Calculated properties

[optB88-vdW//r2SCAN+rVV10] clean (0001) surface of ruthenium, reaction [C2H5O]* + HfCl4 → Cl* + [C2H5O]HfCl3* at a full inhibitor layer of ethanol (bound by EtOH → C2H5O* + ½ H2; 5.7 per nm²), less one molecule per cell,, 1.57 nm² supercell (remark: not checked against measurements; an unconfirmed saddle): TS energy relative to separated reactants = -2.56 eV
[r2SCAN-D4//ωB97X-D3(BJ)] NH₂⁻ formation from ScH₂(NH₂) by gas-phase DEA with loss of neutral ScH₂ (remark: not checked against measurements): 0 K thermochemical threshold energy = 3.72 eV